Crystal	Theory	Remark	Minimum adsorbate–surface Si–W distance [angstrom]	d_min(Si_ads-Si_surf) [angstrom]	Minimum adsorbate–surface I–Si distance [angstrom]	Adsorbate F–Si bond length [angstrom]	Longest Si-I bond length in the adsorbate [angstrom]
SiFI2 adsorbed on Si-terminated t-WSi2(112)	rev-vdW-DF2	the surface itself rearranges; some starts fell apart, so it may be short-lived	2.45	2.79	2.72	1.62	2.73